With MACE-MPA-0+D3(BJ) (machine-learned potential), we obtain for cubic Cs2SeBr6 (Fm-3m, no. 225) ([111] axis strained uniaxially by -1.2%) a strain energy per atom of 0.322 meV atom⁻¹ and a σ (uniaxial, tension positive) of -0.249 GPa.

With r²SCAN, we obtain for a 2D sheet of HfTiS2Se2 (biaxial in-plane strain ε = -1.6%) a strain energy per atom of 6.045 meV atom⁻¹ and an average in-plane stress (tensile positive) of -1.664 N/m.

Calculations on tetragonal CdHgSe2 (P-4m2, no. 115) (+0.5% biaxial strain parallel to (001)) with PET-OMAD-S (machine-learned potential) yield a strain energy per atom of 0.172 meV atom⁻¹ and a mean in-plane stress (negative in compression) of 0.193 GPa.

With rigid-ion Morse (force field), we obtain for GeSi3O8 (P-4) (+2.4% biaxial strain in the (001) plane, other dimensions held) (remark: doubtful) a strain energy per atom of 16.87 meV atom⁻¹ and a mean in-plane stress (negative in compression) of 5.936 GPa.